Calculated properties

According to PBEsol+D3, Cd₄SSe₂Te (space group No. 115) has a lowest optical-branch frequency at the BZ center (negative for an imaginary mode) of 19.56 cm-1.